Simulation summary

1. YRuPO [P4/nmm], neutral Ru_Y, 32-atom cell: PBEsol+DMFT largest lasting moment of a d shell in the paramagnet 0.597 μB, largest instantaneous moment of a d shell 1.771 μB
2. La2RuIrP2O2 [P-4m2], neutral V_P, 32-atom cell: PBEsol+DMFT largest lasting moment of a d shell in the paramagnet 0.069 μB, largest instantaneous moment of a d shell 1.446 μB
3. Ti3FeN [Cmcm], P substituting for N, 1 in 6: PBEsol+DMFT largest lasting moment of a d shell in the paramagnet 0.286 μB, largest instantaneous moment of a d shell 1.814 μB
4. Sr2SnO4 [P42/ncm], Mn_Sn, 1 in 4: PBEsol+DMFT largest lasting moment of a d shell in the paramagnet 2.981 μB, largest instantaneous moment of a d shell 3.179 μB
5. TaRuFeAl [F-43m], Mn_Fe, 1 in 8: PBEsol+DMFT largest lasting moment of a d shell in the paramagnet 0.613 μB, largest instantaneous moment of a d shell 1.892 μB
6. CaCrF5 [C2/m]: PBEsol+DMFT largest lasting moment of a d shell in the paramagnet 2.930 μB, largest instantaneous moment of a d shell 3.011 μB
7. Ni4Zn [R-3m], neutral V_Zn, 35-atom cell: PBEsol+DMFT largest lasting moment of a d shell in the paramagnet 0.329 μB, largest instantaneous moment of a d shell 1.040 μB
8. CoAlGe [P4/nmm], (100)-oriented surface, 11.7 Å film: PBEsol+DMFT largest lasting moment of a d shell in the paramagnet 0.208 μB, largest instantaneous moment of a d shell 1.365 μB, mass enhancement of the quasiparticles 1.354